DFT results

Task: estimate the optB88-vdW result for SnSiO4 in C2 (at 4 GPa).
Answer: mean electron effective mass 0.53 electron masses

Q: What does DFT-PBE give for Y3Sc2In3N8 in No. 6?
A: The mean electron effective mass is 0.25 electron masses.